{"compound": "orthorhombic intermetallic Li₂CuBi", "space_group": "Cmcm", "method": "PET-MAD-S 1.6 (machine-learned potential)", "remark": "without LO-TO splitting", "highest-frequency Γ mode without LO–TO splitting [cm⁻¹]": 331}
{"compound": "RbCu4P3", "space_group": "R-3m", "method": "r2SCAN", "remark": "without LO-TO splitting", "highest-frequency Γ mode without LO–TO splitting [cm⁻¹]": 338}
{"compound": "hexagonal NbSe (niobium selenide)", "space_group": "P6₃/mmc", "system": "on the lattice of NbS", "method": "PBEsol", "remark": "without LO-TO splitting", "highest-frequency Γ mode without LO–TO splitting [cm⁻¹]": 320}
{"compound": "rhombohedral Hg₄ZnSSe₄", "space_group": "R3m", "system": "on the lattice of Cd4ZnSSe4", "method": "r2SCAN", "remark": "without LO-TO splitting", "highest-frequency Γ mode without LO–TO splitting [cm⁻¹]": 265}
{"compound": "tetragonal SrCa₂LiN (strontium calcium lithium nitride)", "space_group": "P4/mmm", "method": "PET-OMAD-S (machine-learned potential)", "remark": "without LO-TO splitting", "highest-frequency Γ mode without LO–TO splitting [cm⁻¹]": 258}
{"compound": "monoclinic InAlSTe", "space_group": "Pm", "system": "+0.5% biaxial strain in the (001) plane", "method": "PBEsol", "remark": "without LO-TO splitting", "highest-frequency Γ mode without LO–TO splitting [cm⁻¹]": 416}
{"compound": "rhombohedral intermetallic Ti₂CuAl₃", "space_group": "R3̄m", "system": "+1.5% biaxial strain in the (11-20) plane", "method": "MACE-MPA-0 (machine-learned potential)", "remark": "without LO-TO splitting", "highest-frequency Γ mode without LO–TO splitting [cm⁻¹]": 445}
{"compound": "Th3P4-type Zr₃N₄", "system": "+2% biaxial strain in the (001) plane", "method": "HSE06", "remark": "without LO-TO splitting", "highest-frequency Γ mode without LO–TO splitting [cm⁻¹]": 684}
{"compound": "orthorhombic intermetallic MgCuAl", "space_group": "Imma", "method": "PET-OMAD-S (machine-learned potential)", "remark": "without LO-TO splitting", "highest-frequency Γ mode without LO–TO splitting [cm⁻¹]": 424}
{"compound": "tetragonal Ba₂InO₃F", "space_group": "P4/nmm", "method": "PBEsol", "remark": "without LO-TO splitting", "highest-frequency Γ mode without LO–TO splitting [cm⁻¹]": 579}
{"compound": "Mg2GeSiSb4", "space_group": "I-4", "method": "PBEsol", "remark": "without LO-TO splitting", "highest-frequency Γ mode without LO–TO splitting [cm⁻¹]": 329}
{"compound": "tetragonal Na₄OI₂", "space_group": "I4/mmm", "method": "PBEsol", "remark": "without LO-TO splitting", "highest-frequency Γ mode without LO–TO splitting [cm⁻¹]": 366}